Simulation summary

When an O dangling bond (backed by one Ge) near the interface of GeO2 on Ge(110) (1.6 Å into the amorphous GeO2 from interface 1) is calculated with r2SCAN (remark: one site in one model; shallow levels aren't counted; the defect moves or rebonds away from this site; its rebonding leaves an atom further out short of a bond), the most stable charge state over the full Ge bandgap is 0.00 e.
When CH2OH* → HCHO* + H* on Al/Ru-terminated RuAl(110) is calculated with r²SCAN+rVV10//rev-vdW-DF2 (remark: the same calculation in rev-vdW-DF2 missed its lab check; the slab's lower magnetic state isn't used), the activation energy from the adsorbed reactant is 0.78 eV.
When interstitial H near the interface of nitrided SiO2 on 4H-SiC(11-20) (0.2 Å into the 4H-SiC from interface 1, bonded to 1 N at charge +1, bonded to 1 Si at charge -1) is calculated with HISS (remark: one site in one model; the same calculation in HSE06 missed its lab check), the effective correlation energy U_eff at charge state 0 is -2.91 eV.
When an ordered monolayer of the phosphonic acid C11H26NO3P (R-PO(OH)2 → RPO3H* + H*, R = 11-aminoundecyl, H* on a surface anion) on pristine m-ZrO2(-111) (2.25 molecules per square nanometre, with 1 in the computational cell) is calculated with r²SCAN+rVV10 on rev-vdW-DF2 geometries (remark: this kind of calculation missed its lab check; such changes were mostly too negative; protons moved, so the layer isn't quite the equation's product), the WF shift vs. uncoated substrate (flat-band vacuum-level step) is -1.44 eV.
When a single O adatom on bare RuO2(110) is calculated with transition-state theory on r²SCAN+rVV10 with rev-vdW-DF2's prefactor (remark: this method missed its lab check on barriers; the slab's magnetism may be an artefact), the surface-diffusion hop rate per path, lowest-barrier direction, 25 °C is 2.4e-12 s⁻¹, the surface-diffusion hop rate per path, lowest-barrier direction, 100 °C is 1.8e-07 s⁻¹, the surface-diffusion hop rate per path, lowest-barrier direction, 250 °C is 0.067 s⁻¹ and the surface-diffusion hop rate per path, lowest-barrier direction, 400 °C is 82 s⁻¹.
When a Ga atom (bonded to 5 O; 3.64 Å from the defect) at interstitial H (charge -1; as H on metal; nearest metals Zn at 1.6 Å, In at 1.9 Å, Ga at 3.4 Å, Zn at 3.5 Å and Zn at 3.5 Å) in amorphous In-Ga-Zn oxide (In:Ga:Zn = 2:1:2) is calculated with r2SCAN (remark: not checked against measurements; a learned potential made the glass; usually not the lowest form at this charge; without the cell's charged background, about 0.2 eV higher per unit of positive charge; with the core hole its sign may differ), the initial-state contribution to the Ga 1s binding energy shift from the average over Ga atoms in the defect-free film is 0.09 eV and the initial-state Ga 1s core-level shift (CLS) from the same atom's binding energy in the pristine structure is 0.13 eV.
We ran r2SCAN on a Ga atom (neighbours O at 1.79, 1.86, 1.90 and 1.91 Å; nearest metal Ga at 3.10 Å; 6.5 Å from the defect) at an O vacancy holding one H (charge 0; as H on metal; the missing O was bonded to 3 Ga; nearest metals Ga at 1.5 Å, Ga at 2.0 Å, Ga at 3.0 Å, Ga at 3.2 Å and Ga at 3.3 Å) in Ga2O3 (amorphous) (remark: not checked against measurements; a learned potential made the glass; this method's Ga and In couplings were 30 to 70% too small in two measured radicals; the isotropic part lacks core polarization; this form is never the stable one in HSE06) and found that its isotropic component of the ⁶⁹Ga hyperfine coupling tensor is 201 MHz, its smallest-magnitude principal value of the ⁶⁹Ga hyperfine tensor is 194 MHz, its ⁶⁹Ga hyperfine coupling Ayy (intermediate-magnitude principal value) is 195 MHz and its principal ⁶⁹Ga hyperfine coupling constant of largest magnitude is 214 MHz.
When interstitial P diffusion in TiSi2 (titanium disilicide) (space group Cmcm, orthorhombic) (stable site: P on an Si site with the Si kicked out, topmost saddle for [001] hopping, P surrounded by 4 Si and 4 Ti, host Si pushed off-site) is calculated with r2SCAN, the lower vibrational energy ħω of P perpendicular to the migration path (host atoms fixed) is 39 meV and the vibrational quantum of P for the higher of two modes orthogonal to the reaction coordinate (rigid host) is 54 meV.
When a surface Cu atom (bonded to O, and to Br of the adsorbate; 0.6 Å below the adsorbate-free surface's top heavy atom) beside reacted HBr (split into Br (on Cu) and H (on O)) on bare (111) face of Cu2O (adsorbed at a surface density of 0.81 × 10¹⁴ per cm²) is calculated with r²SCAN ΔSCF on r²SCAN+rVV10 geometries (remark: its lab check passed, but had no case like this; another termination may be more stable; the surface is metastable, as it has a lower form; includes a rearrangement of the slab; its calibration, in a metal, may not carry over; other products may be lower; less sure for a transition metal in a compound), the Cu 2p3/2 BE (vs. E_vac of the adsorbate-free surface, one-point calibration to experiment) is 937.62 eV.
When the reaction Hf-O + NH3 → Hf-NH2 + H-O of one molecule with one Hf-O bond in amorphous phase of La2Hf2O7 (at one 2.03 Å bond picked for a low transition state, with the attacked Hf bonded to 6 O, and the leaving O to 1 Hf and 3 La at angles of 87°, 95° and 96° to the bond, in the product) is calculated with r²SCAN+rVV10 (remark: a learned potential made the glass; other bonds change too; the attacked bond doesn't fully break), the net atomic charge on the attacked Hf (Bader) is 2.60 e, the atoms-in-molecules (AIM) net charge of the leaving oxygen is -1.29 e, the net Bader charge on the reacting molecule's N is -1.38 e and the Bader charge q(H) of the transferred atom is 0.57 e.
We ran DD-RSH-CAM on the O_{i} defect in GeAsSe (space group Pnna, orthorhombic) (remark: a charge may not be stable; a lower state may be missing; this method missed its lab check) and found that its (0/-2) transition level below the conduction band is 0.23 eV.
When the reaction CHCHC* → C2H2* + C* on Al-terminated NiAl(100) is calculated with rev-vdW-DF2, the carbon–carbon distance in the transition structure (bond being broken) is 2.05 angstrom, the magnitude of the TS imaginary frequency with the slab atoms held fixed is 216 cm-1, the q_Bader(ads) at the TS is -3.96 e and the E_ZPE(TS) − E_ZPE(IS) is -0.07 eV.
When a surface Si atom (bonded to 3 Si, and to Si of the adsorbate; 1.6 Å below the adsorbate-free surface's top heavy atom) beside reacted SiF2 (turned into F2HOSi (with OH from the slab, on Si)) on Si(100)-(2×1) with every dimer capped by one OH and one H, the OH groups aligned on one side of the row (adsorbed at a surface density of 0.85 × 10¹⁴ per cm²) is calculated with r²SCAN on r²SCAN+rVV10 geometries (remark: the surface is metastable, as it has a lower form; other products may be lower), the ground-state QTAIM charge of Si is 0.03 e and the atoms-in-molecules (AIM) charge on Si with the core vacancy present and its charge counted is -1.55 e.
We ran rev-vdW-DF2 on the elementary step SiH3Cl* → SiH3* + Cl* on CoSi(100) (Co/Si termination, Si precoverage 13.7 nm⁻²) (in-plane cell area 1.17 nm²) (remark: not checked against measurements) and found that its reaction energy at infinite separation of the adsorbed species is -1.11 eV.
When O_i near the Al2O3/Al0.25Ga0.75N(0001) interface (0.5 Å into the Al0.25Ga0.75N from interface 1, the Ga face, (0001), of Al0.25Ga0.75N against Al2O3, bonded to 1 Al + 3 Ga at charge +2, bonded to 1 Al + 2 Ga at charge -2) is calculated with HSE06 (remark: one site in one model; includes a wider rearrangement of the stack; the defect moves or rebonds away from this site; its depth differs with its charge; this method missed its lab check), the effective correlation energy U_eff at charge state 0 is 1.99 eV and the effective correlation energy U_eff at charge state -1 is -0.30 eV.
We ran r²SCAN-D4/SMD//B3LYP-D4 on the Si-Si bond of SiH-Si at a corner of an H-terminated ten-atom silicon cluster (a (111) surface model), oxidized by H2O2 in the presence of HF in water (concerted oxidation pathway, 3 extra explicit waters, 1 mol L⁻¹ pre-associated etchant) (remark: this method missed its lab check; the change with temperature is unreliable) and found that its log10(k_Eyring/s⁻¹) per bond at 80 °C with 1 mol/L pre-associated etchant is -1.1.
When the reaction Rh(acac)(cod)* → Rh(cyclo[CH2CH2CHCHCH2CHCHCH])(acac)* + H* on Rh(211) precovered with 7.9 NH per nm² (1.78 nm² cell, acac: acetylacetonate, cod: 1,5-cyclooctadiene) is calculated with harmonic transition-state theory on optB88-vdW//rev-vdW-DF2 (remark: the same calculation in rev-vdW-DF2 missed its lab check on clean surfaces' barriers; the surface itself rearranges; any barrier to entering the layer is left out; may be too fast, as any rise to the separated fragments isn't counted), the log10(reaction probability per collision from the gas) at 300 °C, site blocking by the layer ignored is -3.1.
When gaseous CF3NF2 (name: pentafluoromethylamine) is calculated with G0W0@ωB97X-D3(BJ)//ωB97X-D3(BJ) (remark: not checked against measurements), the BE of occupied level 8 (levels counted from the highest, degeneracies grouped) is 20.4 eV, the BE of occupied level 9 (levels counted from the highest, degeneracies grouped) is 21.9 eV, the BE of occupied level 10 (levels counted from the highest, degeneracies grouped) is 22.1 eV, the BE of occupied level 11 (levels counted from the highest, degeneracies grouped) is 24.4 eV, the BE of occupied level 12 (levels counted from the highest, degeneracies grouped) is 28.8 eV and the BE of occupied level 13 (levels counted from the highest, degeneracies grouped) is 39.3 eV.
When gaseous TaO(NH2) (name: amidooxotantalum) is calculated with G0W0@ωB97X-D3(BJ)//ωB97X-D3(BJ) (remark: not checked against measurements; spin-contaminated), the BE of occupied level 7 (levels counted from the highest, degeneracies grouped) is 26.9 eV and the BE of occupied level 8 (levels counted from the highest, degeneracies grouped) is 27.3 eV.
We ran LC-ωPBE-D3(BJ)/SMD//B3LYP-D4 on HF2⁻ attack, with NH4⁺ present, on the Si-O bond of the BSG cluster Si(OH)3-OB(OH)2 in water (associative route in 1 M pre-associated etchant with 3 extra explicit solvent waters) (remark: this method missed its lab check; the change with temperature is unreliable) and found that its log10(k_Eyring/s⁻¹) per bond at 80 °C with 1 mol/L pre-associated etchant is 4.8.
We ran r2SCAN on IrSi (iridium monosilicide) (space group Pnma, orthorhombic) (structure type MnP, lattice parameters b < a < c, [001] tensile test under uniaxial stress conditions) and found that its relative change in volume ΔV/V0 under 1% tensile strain is 0.1 %, its relative change in volume ΔV/V0 under 2.5% tensile strain is 0.3 %, its relative change in volume ΔV/V0 under 5% tensile strain is 0.6 %, its relative change in volume ΔV/V0 under 7.5% tensile strain is 1.1 %, its relative change in volume ΔV/V0 under 10% tensile strain is 1.6 % and its relative change in volume ΔV/V0 under 12.5% tensile strain is 2.2 %.
When a Ga atom (neighbours O at 1.83, 1.84, 1.85, 1.99 and 2.08 Å; nearest metal Ga at 2.86 Å) in amorphous 1:2:1 indium-gallium-zinc oxide (defect-free, melt-quenched sample 6) is calculated with r²SCAN ΔSCF (remark: not checked against measurements; a learned potential made the glass), the Ga 2p core-level binding energy shift relative to the Ga average in the defect-free film is -0.33 eV.
We ran HSE06 on r²SCAN+rVV10 geometries on P-doped wurtzite AlN (4.17% anion substitution) (fully relaxed Al48P2N46 supercell) (remark: this method missed its lab check) and found that its calculated Eg (counting any defect levels) is 4.71 eV.
When the aqueous oxidation of the Si-Ge bond of Si(OH)-Ge at a corner of a ten-atom cage cut from silicon and capped with H, as on a (111) face, with Si elsewhere (a cluster model of SiGe) by peracetic acid (3 further explicit waters, etchant at 1 mol/L, multistep oxidation) is calculated with LC-ωPBE-D3(BJ)/SMD//B3LYP-D4 (remark: this method missed its lab check; ωB97M-V's barriers for Ge and SiGe are far above those from measured etch rates), the ΔG‡ at 25 °C (maximum rise in G from the reactants or any prior minimum) is 108.6 kJ/mol and the decadic logarithm of the Eyring–Polanyi rate per bond in s⁻¹ at 25 °C with etchant at 1 mol dm⁻³ is -6.2.
When the Fe_{Zn} defect in ZnTe (zinc telluride) (μ_tot(q = 0) = 4 μB, μ_tot(q = -1) = 3 μB) is calculated with HSE06, the configuration coordinate displacement ΔQ for the 0/-1 transition is 1.91 amu^½ Å and the maximum ionic displacement between the 0 and -1 charge states is 0.05 angstrom.
We ran r2SCAN on interfacial Fe in the Mo(110)/Ti-TiN(111) coincidence interface (Ti-terminated TiN) (interfacial solute density of one atom per 0.98 nm², 14:13 surface cells in coincidence at 0.8°, TiN side strained by 0.2% and -2.7%) (remark: not checked against measurements; an idealized interface, with no sites tried inside the TiN) and found that its surface segregation energy, substitutional solute in bulk Mo to the TiN fracture surface, negative if bound is 0.32 eV.
We ran r²SCAN on HSE06 geometries on Fe_{Ga}–In_{Ga} in GaN (gallium mononitride) (charge +1, spin 2, about Cs symmetry, nucleus: Ga with 4 N at 1.94 to 1.98 Å, 3.17 Å from the atom with the most spin, mean of 2 alike) and found that its nuclear quadrupole coupling constant (NQCC) of gallium-69 is 10.7 MHz and its N↑ − N↓ in the atom's Voronoi cell is 0.010 electrons.
We ran rev-vdW-DF2//r²SCAN+rVV10 on the reaction O-H* + InCl3 → O-InCl2* + HCl (first ligand exchange) on hydroxylated (111) surface of bixbyite-type In2O3, bearing 3.4 bridging OH groups per square nanometre (A = 1.78 nm² per surface cell) (remark: r2SCAN+rVV10 missed its lab check on barriers; a barrierless path may exist; a higher saddle may lie on the way; the saddle may be that of another motion) and found that its energy barrier measured from the adsorbed state is 1.56 eV, its transition-state energy relative to the separated reactants is -0.70 eV and its max(Ej − Ei) over all states i and later states j of the reaction path, including the desorbed state is 1.98 eV.
We ran PBE0-D3(BJ) on r²SCAN+rVV10 geometries on the reaction B-O + HBr → B-Br + H-O of one molecule with one B-O bond in BPSG with an atomic ratio B:P:Si = 3:2:14 (modeled as Si28B6P4O75) (averaged over 3 representative bonds) (remark: the same calculation in r2SCAN+rVV10 missed its lab check on reaction energies; the glass is a bond-switching model; at some sites the attacked bond doesn't fully break) and found that its E(product) − E(empty glass) − E(free molecule) is 0.70 eV.
When a supported Zn_5 cluster on hydroxylated α-Al2O3(0001) at a bridging-OH density of 15.3 nm⁻² (no chemical reaction with the support) is calculated with PBEsol (remark: the same calculation in r2SCAN+rVV10 missed its lab check; the flat form isn't level), the heaped or upright minus flat-lying energy difference is -0.63 eV.
We ran r2SCAN on a Zn atom (bonded to 4 O; 3.74 Å from the defect) at an O vacancy holding two H (charge 0; as two H on metals; the missing O was bonded to 3 In and 1 Zn; nearest metals In at 1.7 Å, Zn at 2.3 Å, In at 2.4 Å, In at 2.7 Å and In at 3.6 Å) in amorphous indium zinc oxide with an atomic In:Zn ratio of 1:3 (remark: not checked against measurements; a learned potential made the glass; with the core hole its sign may differ) and found that its initial-state contribution to the Zn 1s binding energy shift from the average over Zn atoms in the defect-free film is -0.23 eV and its initial-state Zn 1s core-level shift (CLS) from the same atom's binding energy in the pristine structure is -0.12 eV.
We ran r2SCAN on O_{F}–O_{F} in cubic calcium difluoride (charge +1, D2h symmetry) and found that its d(O–O) at the defect is 1.341 angstrom and its net spin magnetic moment is 1 μ_B.